First-principles data

| Crystal | Space group | Functional | Result |
|---|---|---|---|
| Cu2PO4F | C2/c | r2SCAN | C11 216 GPa; C12 102 GPa; C13 93.7 GPa; C22 267 GPa; C23 73.7 GPa; C33 181 GPa |
| Mo2CuSbO8 | C2/c | r2SCAN | C44 32.7 GPa; C55 35.9 GPa; C66 41.9 GPa; C15 -0.4 GPa; C25 -23.3 GPa; C35 -10.8 GPa |
| ordered TiIn0.5Ga0.5 | P4/mmm | r2SCAN | C11 210 GPa; C12 65.7 GPa; C13 76.1 GPa; C33 187 GPa; C44 93.0 GPa; C66 42.1 GPa |
| CoY4Se2S | P2/m | r2SCAN | C46 16.9 GPa |
| Mo2NpK3O10 | P-1 | r2SCAN | C44 17.9 GPa; C55 11.0 GPa; C66 14.9 GPa; C14 -2.1 GPa; C15 -4.8 GPa; C16 -0.9 GPa |
| fluorite-type Sn2Pt | - | r2SCAN | C11 150 GPa; C12 84.1 GPa; C44 25.8 GPa |
| Ca3Ag4Ga4 | Immm | r2SCAN | C11 51.0 GPa; C12 37.2 GPa; C13 52.5 GPa; C22 118 GPa; C23 48.9 GPa; C33 114 GPa |
| C13H10BrNO2 | P-1 | r2SCAN+rVV10 | C45 -1.1 GPa; C46 -2.2 GPa; C56 -0.2 GPa |
| BiSc6Sb2Se3 | C2/m | r2SCAN | C11 165 GPa; C12 30.9 GPa; C13 32.1 GPa; C22 129 GPa; C23 62.3 GPa; C33 133 GPa |
| Co2MnScC | P4/mmm | r2SCAN | C11 278 GPa; C12 87.3 GPa; C13 35.9 GPa; C33 330 GPa; C44 49.1 GPa; C66 91.1 GPa |
| GaCoEr | Pnma | r2SCAN | C11 141 GPa; C12 42.0 GPa; C13 54.9 GPa; C22 185 GPa; C23 67.3 GPa; C33 121 GPa |
| Pd3MnY2Si4 | P-4m2 | r2SCAN | C11 200 GPa; C12 74.8 GPa; C13 95.4 GPa; C33 216 GPa; C44 77.1 GPa; C66 60.5 GPa |
| Ga2CuIr2MnV2 | P-4m2 | r2SCAN | C11 323 GPa; C12 86.7 GPa; C13 193 GPa; C33 215 GPa; C44 96.3 GPa; C66 2.0 GPa |
| VO2 | Pnma | r2SCAN+U | C44 53.2 GPa; C55 42.2 GPa; C66 21.4 GPa |
| ordered Ta0.5Nb0.5 | Cmmm | r2SCAN | C44 57.5 GPa; C55 42.1 GPa; C66 45.8 GPa |
| Th2Ni7 | R-3m | r2SCAN | C11 247 GPa; C12 134 GPa; C13 105 GPa; C33 243 GPa; C44 53.8 GPa; C14 6.2 GPa |
| AgB3O5 | Pna21 | r2SCAN | C44 55.6 GPa; C55 64.6 GPa; C66 80.1 GPa |
| KPuO5C | P63/mmc | r2SCAN | C11 138 GPa; C12 49.3 GPa; C13 14.8 GPa; C33 30.4 GPa; C44 21.6 GPa |
| Y5In2Si | Pbam | r2SCAN | C11 45.4 GPa; C12 36.9 GPa; C13 60.0 GPa; C22 107 GPa; C23 38.0 GPa; C33 118 GPa |
| AuCu3Ti4 | P4mm | r2SCAN | C11 257 GPa; C12 63.4 GPa; C13 122 GPa; C33 210 GPa; C44 84.9 GPa; C66 37.4 GPa |
| Mo2Y5O12 | C2/m | r2SCAN+U | C44 60.1 GPa; C55 84.0 GPa; C66 62.6 GPa; C15 -2.6 GPa; C25 4.8 GPa; C35 -4.0 GPa |
| Ca2N | P-3m1 | r2SCAN+rVV10 | C11 108 GPa; C12 29.7 GPa; C13 4.9 GPa; C33 61.6 GPa; C44 1.7 GPa; C14 -1.4 GPa |
| NaC10NF14 | P-1 | r2SCAN+rVV10 | C44 4.0 GPa; C55 7.2 GPa; C66 5.9 GPa; C14 0.3 GPa; C15 1.3 GPa; C16 5.3 GPa |
| 4H-Ge | P63/mmc | r2SCAN | C11 152 GPa; C12 37.8 GPa; C13 23.5 GPa; C33 169 GPa; C44 46.8 GPa |